CH adsorbate on Ru(0001)
functional: RPBE//rev-vdW-DF2
remark: the same calculation in rev-vdW-DF2 missed its lab check
formation energy (reference species: CH<sub>4</sub>(g), H<sub>2</sub>(g)): 0.87 eV